Simulation summary

crystal & symmetry & method & shear modulus [GPa] & Young's modulus [GPa] & Poisson ratio & density [g/cm³] & hydrostatic bulk modulus [GPa] & universal anisotropy index & observed \\
\hline
diindium tritelluride & C2/m, No. 12 & r²SCAN+rVV10 & 5.2 & 14.4 & 0.38 & 5.70 & 17.5 & 15 & In2Te3 (cubic, F-43m): density 5.75 g/cm³ (298 K) \\
BaGaSb & P3m1 & r²SCAN+rVV10 & 22.8 & 57.3 & 0.26 & 5.73 & 39.6 & 2.1 & - \\
sodium iron carbonophosphate & P21/m, No. 11 & r²SCAN+U & 19.0 & 52.4 & 0.38 & 3.07 & 69.9 & 12 & density 2.95 g/cm³ (bonshtedtite, specific gravity) \\
BeZn3Se4 & P-43m, No. 215 & r²SCAN & 34.8 & 89.2 & 0.28 & 5.09 & 68.4 & 0.63 & - \\
AlMoZr & Imma, No. 74 & r²SCAN & 73.4 & 190 & 0.29 & 6.63 & 154 & 0.19 & - \\
AlAu3Cu4 & Immm, No. 71 & r²SCAN & 43.8 & 120 & 0.37 & 12.8 & 156 & 1.4 & - \\
Zn4Au3PdCa2 & P-4m2, No. 115 & r²SCAN & 15.9 & 44.9 & 0.41 & 8.92 & 78.3 & 1.9 & - \\
Sn2Ni9Mn & P4/mmm, No. 123 & r²SCAN & 85.9 & 223 & 0.30 & 9.36 & 183 & 0.67 & - \\
titanous sulfate & P-1, No. 2 & r²SCAN+U & 26.1 & 64.5 & 0.24 & 2.74 & 39.2 & 1.6 & Ti2(SO4)3 (R-3): density 2.8 g/cm³ \\
Sn2Rh3Ba & P6/mmm, No. 191 & r²SCAN & 61.2 & 156 & 0.27 & 8.98 & 109 & 0.21 & - \\
Bi2Ca4Te & I-42d, No. 122 & r²SCAN+rVV10 & 24.3 & 60.5 & 0.24 & 5.38 & 39.4 & 0.19 & - \\
ZrCs2IBr5 & I4mm, No. 107 & r²SCAN+rVV10 & 8.0 & 20.4 & 0.27 & 4.46 & 14.6 & 0.56 & - \\